Calculated properties

formula  space group  case  theory  remark  result
Ni5AuSn6  R-3  -1.5% biaxial strain in the (0001) plane  HSE06  -  D(E) averaged from about 0.4 eV below to about 0.4 eV above EF 0.364 states/eV per atom; strain energy 3.731 meV atom⁻¹; half-trace of the in-plane stress tensor (compression negative) -1.888 GPa
MgSc3Co2  P4/mmm  -  HSE06  -  D(E) averaged from about 0.4 eV below to about 0.4 eV above EF 0.356 states/eV per atom; electron spin polarization in an energy window around EF 54.84 %; largest local magnetic moment (spin contribution) 1.613 Bohr magnetons
orthorhombic BaCdPt2In  F222  -  HISS+SOC  -  D(E) averaged from about 0.4 eV below to about 0.4 eV above EF 0.395 states/eV per atom
orthorhombic In4NP2As  Pmm2  -  r2SCAN  -  D(E) averaged from about 0.4 eV below to about 0.4 eV above EF 0.032 states/eV per atom
cubic Sr8IrRu3  Pm-3m  -  HSE06  -  D(E) averaged from about 0.4 eV below to about 0.4 eV above EF 0.435 states/eV per atom; G_Hill 14.75 GPa; Hill Young's modulus EH 38.87 GPa; highest zone-center phonon frequency of the computed cell 158.1 cm-1; isotropic Poisson ratio (VRH) 0.317; aggregate compressional wave velocity VP 3.235 km s⁻¹
cubic FeRu3Si4  Im-3m  -  LDA  doubtful: the average over energy may be far from the value at the Fermi level itself, and can even change the other way  D(E) averaged from about 0.4 eV below to about 0.4 eV above EF 0.234 states/eV per atom
rhombohedral TiO3  R-3c  at the lattice parameters of IrO3  vdW-DF  doubtful: a missing or small moment may come from starting with too little spin, or none  D(E) averaged from about 0.4 eV below to about 0.4 eV above EF 1.355 states/eV per atom; largest local magnetic moment (spin contribution) 0.000 Bohr magnetons
orthorhombic ZrGaAl2  Fmmm  -  r2SCAN  -  D(E) averaged from about 0.4 eV below to about 0.4 eV above EF 0.306 states/eV per atom; highest zone-center phonon frequency of the computed cell 331.8 cm-1